First-principles data

[r²SCAN] Sc2AuZn16 (0001) (No. 160): adsorption energy of whole CH4 in r2SCAN = -0.11 eV
[r2SCAN+rVV10] CuGa2O4 (I41/amd), (110) surface: ionization potential = 5.92 eV